Computed values

electron attachment to an isolated GeF(NH2)2 molecule with dissociation into neutral GeF(NH2) and the NH2⁻ anion
functional: CCSD(T)//ωB97X-D3(BJ)
remark: not checked against measurements
minimum energy thermochemically required for the reaction at 0 K: 0.64 eV

InGaZnO4 [P2/m], Sn on Ga's site next to a vacancy of O, with its cations ordered, on the O site with 2 Ga + 2 Zn neighbours at a mean 1.99 Å, net spin 1 μB at charge +2 and 0 μB at charge +1
functional: HSE06 + one-dimensional multiphonon theory
remark: one charge is never the lowest (negative U); the pair isn't bound at some charges; other routes probably dominate; such values missed their lab check badly, and real capture can be far faster
direct NMP electron capture cross section, 300 K, charge state +2: 2.9e-15 cm²
direct NMP electron capture cross section, 150 K, charge state +2: 7.4e-16 cm²
direct NMP electron capture cross section, 450 K, charge state +2: 8.9e-15 cm²
electron capture coefficient Cn at 300 K by direct multiphonon capture, initial charge state +2: 6.9e-08 cm³/s
activation energy of the electron capture cross-section near 300 K, charge state +2: 0.07 eV
σp (direct multiphonon, 300 K, q = +1): 7.4e-20 cm²

clean copper (100) surface, ordered monolayer of the amine C4H11N (R-NH2 → RNH2*, R = butyl), 5.26 molecules per nm², 2 per cell
functional: BEEF-vdW on rev-vdW-DF2 geometries
remark: not checked against measurements
reaction energy per molecule relative to the uncoated surface and gas-phase molecules (negative = favorable): -0.45 eV
bare-surface work function Φ0: 4.74 eV

pair of neutral Rb and Cs atoms in vacuum, lowest electronic state found, relative to the separate atoms
functional: scalar-relativistic CCSD(T)
remark: not checked against measurements
interaction energy ΔE_int at 0.9 Å: 404.0 eV
interaction energy ΔE_int at 1 Å: 275.1 eV
interaction energy ΔE_int at 1.1 Å: 193.7 eV
interaction energy ΔE_int at 1.2 Å: 138.7 eV
interaction energy ΔE_int at 1.3 Å: 100.1 eV
interaction energy ΔE_int at 1.4 Å: 73.36 eV